With DFT-r2SCAN, we obtain for a Ga atom (bonded to 4 O at 1.77 to 1.88 Å) in amorphous InGaZnO4 of low density (5.53 g/cm³) (defect-free, quenched sample 7) (remark: such values missed their lab check; a learned potential made the glass) a C_Q (e²qQ/h) of ⁷¹Ga of -24.4 MHz and a quadrupolar asymmetry parameter ηQ of 0.50.